First-principles data

Formula & Symmetry & Functional & Energy of formation [eV/atom] \\
\hline
Ca7Cu8ZnO16 & Pmm2 & HSE & -1.70 \\